First-principles data

formula & space group & case & functional & remark & result \\
\hline
LiN3O4·2H2O & C2/c & - & r2SCAN+rVV10 & - & elastic constant C11 66.8 GPa; elastic constant C12 20.3 GPa; elastic constant C13 5.1 GPa; elastic constant C22 66.7 GPa; elastic constant C23 8.6 GPa; elastic constant C33 32.2 GPa \\
Mg2RhSi & P63/mmc & - & r2SCAN & - & ε_2^inter(0.5 eV) 1.5; ε_2^inter(0.75 eV) 18; ε_2^inter(1 eV) 21; ε_2^inter(1.25 eV) 17; ε_2^inter(1.5 eV) 13; ε_2^inter(2 eV) 15 \\
RbGa7 & R-3m & - & r2SCAN & - & elastic constant C11 77.1 GPa; elastic constant C12 47.6 GPa; elastic constant C13 17.6 GPa; elastic constant C33 91.2 GPa; elastic constant C44 26.1 GPa; elastic constant C14 -2.5 GPa \\
Au4ZnBi & P4/mmm & - & r2SCAN & - & CIE L* 89; CIE 1976 a* coordinate 1; colour coordinate b* 5; C* value in CIELAB color space 5 \\
Sc6SnP2S3 & C2/m & - & r2SCAN & - & mean Bader basin volume V_Bader of Sc 11.0 Å3; mean Bader basin volume V_Bader of Sn 32.7 Å3; mean Bader basin volume V_Bader of P 27.6 Å3; mean Bader basin volume V_Bader of S 26.2 Å3 \\
VWCr14 & Cmmm & - & r2SCAN & - & DOS at the Fermi level 0.22 per eV per atom \\
Ba8RhPdAu2 & P2/m & - & r2SCAN & - & NN Ba–Rh separation 3.06 angstrom; NN Ba–Pd separation 3.17 angstrom; NN Ba–Au separation 3.26 angstrom \\
TmPtSi & Pnma & - & r2SCAN & - & worst-axis ρ_0λ 23.7 ×10⁻¹⁶ Ω m² \\
Fe5Co2 & R-3m & - & r2SCAN & metallic, and in good metals electrons carry most of the heat & B/G ratio 1.80; v_l 6.46 km/s; v_t 3.65 km/s; average elastic wave velocity v_m 4.06 km/s; T_D 535 K; amorphous limit of the lattice thermal conductivity 1.5 W m-1 K-1 \\
SrCuAs2 & P4/nmm & - & r2SCAN & - & PDOS(E_F) of strontium 4d orbitals per eV per atom of Sr 0.26; PDOS(E_F) of copper 3d orbitals per eV per atom of Cu 0.40; PDOS(E_F) of arsenic 4s orbitals per eV per atom of As 0.025; PDOS(E_F) of arsenic 4p orbitals per eV per atom of As 0.69 \\
Ca3Ga2 & C2/c & - & r2SCAN & - & real relative permittivity (n² − k²) at 633 nm -8.3; ε″(633 nm) 14 \\
Ca2SnP & Cmcm & 119Sn Mössbauer spectrum & r2SCAN+rVV10 & - & isomer shift (IS) at the Sn site relative to CaSnO3 or SnO2 2.49 mm/s; Sn quadrupole splitting 0.51 mm/s; tin electric field gradient (V_zz) -6.03 ×10²¹ V/m²; EFG asymmetry parameter η at the Sn site 0.28 \\
Li3WO4 & P-1 & - & r2SCAN+SOC & - & SOC-induced valence-band spin splitting 0.00 meV; linear-in-k valence-band spin-splitting parameter 0.00 eV Å; conduction-band spin splitting Δ_c 0.00 meV; coefficient α of the linear-in-k spin splitting in the conduction band 0.00 eV Å \\
Ru2Rh4Pd & R-3m & - & r2SCAN & - & shear modulus μ 151 GPa; Young's modulus of elasticity 383 GPa; Poisson ratio 0.27; ρ_calc 12.4 g/cm^3; bulk modulus 276 GPa; universal anisotropy index A^U 0.48 \\
NbCuGaAl & Pmmm & - & r2SCAN & - & K_0 151 GPa \\
V6MnFe & Pm-3 & - & r2SCAN & - & bare plasma frequency ω_pl 3.47 eV; root-mean-square Fermi velocity 2.80 ×10⁵ m/s; product of electrical resistivity ρ and carrier mean free path λ 12.5 ×10⁻¹⁶ Ω m²; current spin polarisation P 30 % \\
FrCu3TiS4 & P21/m & - & r2SCAN & - & ⟨q_Bader⟩(Fr) 0.86 e; ⟨q_Bader⟩(Cu) 0.47 e; ⟨q_Bader⟩(Ti) 1.70 e; ⟨q_Bader⟩(S) -1.00 e \\
Mg3Ga11 & Immm & - & r2SCAN & - & V/N 18.4 A^3/atom \\
AlTiVO6 & P42nm & - & r2SCAN & - & m_e* (DOS) 7.8 m0; CB effective density of states at 300 K 5.4e+20 cm⁻³; splitting between the lowest and second-lowest conduction bands 0.06 eV; hole effective mass m_p* 2.1 m0; density-of-states mass m_d* for holes 2.3 m0; effective DOS N_v (T = 300 K) 8.7e+19 cm⁻³ \\
BaS6 & Pbca & - & HSE06 & - & calculated direct gap E_g^dir 1.98 eV; calculated band gap with SOC 1.91 eV \\
CaMg2Cu2Si2 & R-3m & - & r2SCAN & - & Cu 3d orbital occupancy per atom 9.8; barycentre of the filled part of the Cu 3d band referenced to the Fermi energy -3.59 eV; Si 3p orbital occupancy per atom 4.2; barycentre of the filled part of the Si 3p band referenced to the Fermi energy -2.96 eV \\
TaRu5Ga4 & P4/mmm & - & r2SCAN & - & tantalum electric field gradient (V_zz) 12.4 ×10²¹ V/m²; EFG asymmetry parameter η at the Ta site 0.00; magnitude of the Ta quadrupole coupling constant 950 MHz; highest-frequency Ta NQR line 204 MHz \\
VW2Cr & P4/mmm & - & r2SCAN & - & bare plasma frequency ω_pl 6.34 eV; root-mean-square Fermi velocity 6.83 ×10⁵ m/s; product of electrical resistivity ρ and carrier mean free path λ 9.22 ×10⁻¹⁶ Ω m²; minimum unscreened plasma frequency 6.33 eV; largest principal plasma frequency 6.34 eV; ρλ product along the best axis 9.19 ×10⁻¹⁶ Ω m² \\
Zr2CuAg & Pmma & - & r2SCAN & - & PDOS(E_F) of zirconium 4d orbitals per eV per atom of Zr 0.76; PDOS(E_F) of copper 3d orbitals per eV per atom of Cu 0.058; PDOS(E_F) of silver 4d orbitals per eV per atom of Ag 0.037 \\
Sr2AsI & R-3m & - & r2SCAN+rVV10 & - & mean Bader basin volume V_Bader of Sr 21.1 Å3; mean Bader basin volume V_Bader of As 46.6 Å3; mean Bader basin volume V_Bader of I 52.9 Å3 \\
Ti(N3)Cl3 & P-1 & - & r2SCAN+rVV10 shifted to the HSE06 gap & - & index of refraction at 589 nm along a principal axis tilted 32° from a 1.99; n (λ = 589 nm, E at 44° to b) 2.04; n (λ = 589 nm, E at 46° to b) 2.47 \\
Au4GaGe & P4/mmm & - & r2SCAN & - & DOS(E_F) (with SOC) 0.35 per eV per atom \\
Ca2Cu2In & Cmmm & - & r2SCAN & - & CIE L* 82; CIE 1976 a* coordinate 0.00; colour coordinate b* 15; C* value in CIELAB color space 15 \\
Ti3V5O16 & Cm & - & r2SCAN+U & - & ρ_calc 4.14 g/cm^3 \\
RaBiPtO6 & P312 & - & r2SCAN & - & formation energy per atom -1.29 eV atom⁻¹ \\
Sc3Mg3Rh2 & P-62m & - & r2SCAN & - & worst-axis ρ_0λ 24.0 ×10⁻¹⁶ Ω m² \\
CsSbCl6 & C2/c & - & r2SCAN+rVV10 & - & Cs 5p orbital occupancy per atom 6.0; barycentre of the filled part of the Cs 5p band referenced to the valence band edge E_v -5.65 eV; Sb 5s orbital occupancy per atom 1.3; barycentre of the filled part of the Sb 5s band referenced to the valence band edge E_v -9.99 eV; Sb 5p orbital occupancy per atom 2.2; Cl 3p orbital occupancy per atom 5.4 \\